PBEsol+SOC gives a (110)-oriented Rh$_2$TaMg surface (P4/mmm) (slab thickness = 10.7 Å) an electronic density of states near the Fermi level (within about 0.2 eV) of 0.669 states/eV per atom. GAM predicts that a (101)-oriented AuPd$_4$Nb$_5$ surface (P4/mmm) (slab thickness = 11.1 Å) has an electronic density of states near the Fermi level (within about 0.2 eV) of 0.987 states/eV per atom. r²SCAN gives a (110) film of MnFeAl2 (about 8 Å thick) an electronic density of states near the Fermi level (within about 0.2 eV) of 0.514 states/eV per atom, a spin polarization near the Fermi level of -27.85 % and a largest single-site spin moment (m$_{max}$) of 3.423 μB. AM05 predicts that Ru$_5$TaTi$_4$ (P4/mmm) (remark: doubtful) has an electronic density of states near the Fermi level (within about 0.2 eV) of 0.455 states/eV per atom. HISS gives AgCuNiSn (R-3m) an electronic density of states near the Fermi level (within about 0.2 eV) of 0.275 states/eV per atom. r²SCAN gives a (11$\bar{2}$0)-oriented Ni$_4$PdCo$_2$ surface (R3m) (slab thickness = 5.0 Å) an electronic density of states near the Fermi level (within about 0.2 eV) of 1.021 states/eV per atom, a spin polarization near the Fermi level of -64.66 % and a largest single-site spin moment (m$_{max}$) of 2.053 μB. r²SCAN predicts that a (10-10) film of CrRh2 (about 12 Å thick, with Ru for the outermost Rh) (remark: doubtful) has an electronic density of states near the Fermi level (within about 0.2 eV) of 0.969 states/eV per atom, a spin polarization near the Fermi level of 41.10 % and a largest single-site spin moment (m$_{max}$) of 3.351 μB. r²SCAN+SOC predicts that Zr3S (Cmcm) has an electronic density of states near the Fermi level (within about 0.2 eV) of 0.537 states/eV per atom. r²SCAN+SOC gives a (110)-oriented Pd$_2$ZrSr surface (P4/mmm) (slab thickness = 7.2 Å) (remark: doubtful) an electronic density of states near the Fermi level (within about 0.2 eV) of 0.641 states/eV per atom. DFT-LDA predicts that Mo$_2$Ta$_5$ (R$\bar{3}$m) has an electronic density of states near the Fermi level (within about 0.2 eV) of 0.980 states/eV per atom. HSE predicts that a (100)-oriented PtRh$_3$ surface (I4/mmm) (slab thickness = 3.8 Å) has an electronic density of states near the Fermi level (within about 0.2 eV) of 1.459 states/eV per atom. AM05 predicts that a (10$\bar{1}$0)-oriented Ag$_3$Te surface (P6$_3$/mmc) (slab thickness = 10.7 Å) has an electronic density of states near the Fermi level (within about 0.2 eV) of 0.103 states/eV per atom.